Simulation summary

formula; symmetry; case; theory; C_Q(⁷⁵As) [MHz]; net unpaired spin inside the atomic Voronoi polyhedron [electrons]
zinc-blende GaAs; F-43m; B on Ga's site next to a vacancy of Ga, charge -1, spin 1, about Cs symmetry, nucleus: As with 1 B at 2.16 Å and 3 Ga at 2.49 Å, 3.56 Å from the atom with the most spin; r²SCAN on HSE06 geometries; 28.9; 0.028